formula & space group & case & theory & remark & formation energy from the elements [eV per atom] \\
\hline
tetragonal ordered SnAs₀.₈P₀.₂ & I4/mmm & - & r²SCAN & - & -0.03 \\
monoclinic Cd₃Zn₂Se₃S₂ & Cm & - & PBEsol+D3(BJ) & doubtful: it includes the strain energy of another functional's geometry & -0.57 \\
orthorhombic TaGeTe₄ & Cmc2₁ & ultrathin sheet, 1 layer & MS-PBEl & doubtful: it includes the strain energy of another functional's geometry & -0.21 \\
cubic MnIrCoGe & F4̄3m & - & PET-OMat-S (machine-learned potential) & - & -0.24 \\
cubic Ca₆Sn₂NF & Fm3̄m & - & r²SCAN+SOC & - & -1.44 \\
HfMoN2 & P-6m2 & - & SCAN & doubtful: it includes the strain energy of another functional's geometry & -1.06 \\
Mg2IrZn2 & C2/c & - & BLYP & doubtful: it includes the strain energy of another functional's geometry & -0.35 \\
monoclinic Sr₂AgAl & P2₁/m & - & r²SCAN+SOC & - & -0.23 \\
monoclinic ordered GaSe₀.₅S₀.₅ & Cm & - & rVV10 & - & -0.65 \\
tetragonal Sr₂Pd₂Ag & P4/mbm & - & GGA-PBEsol & - & -0.42 \\
orthorhombic Au₂InSn & Pmmn & - & r²SCAN & - & -0.22 \\
cubic Zr₃Al₂O & P4₁32 & - & optPBE-vdW & doubtful: it includes the strain energy of another functional's geometry & -1.29 \\
Ta5WSn2 & P-4m2 & - & HSE & doubtful: it includes the strain energy of another functional's geometry & -0.10 \\
Sc2GaSn3 & I41/amd & - & HSE & doubtful: it includes the strain energy of another functional's geometry & -0.50 \\
orthorhombic ordered WSi₀.₅Ge₁.₅ & Amm2 & - & PET-OMAD-S (machine-learned potential) & - & 0.09 \\
tetragonal calcium indium sulfide (CaIn₂S₄) & I422 & - & HSE & - & -1.04 \\
rhombohedral HfNiSi & R3̄m & - & MACE-MPA-0 (machine-learned potential) & - & -0.54 \\
monoclinic Zr₆N₅O & C2/m & - & r²SCAN & - & -2.11 \\
monoclinic Co₄Ni₅Cu & Cm & - & r²SCAN & - & 0.03 \\
V3Sn5Ge & C2 & - & PET-OMat-S (machine-learned potential) & - & 0.14 \\
monoclinic ordered SrTe₁.₅Se₁.₅ & Cm & - & PET-OMat-S (machine-learned potential) & - & -0.92 \\
rhombohedral Sc₂AsSe & R3̄m & - & DFT-LDA & doubtful: it includes the strain energy of another functional's geometry & -1.62 \\
Hf4ZrS8Te2 & C2/m & sheet, 1 layer & rVV10 & - & -1.41 \\
Mn2Co2Ni2Au2N & Fmmm & - & OFR2 & doubtful: it includes the strain energy of another functional's geometry & -0.09 \\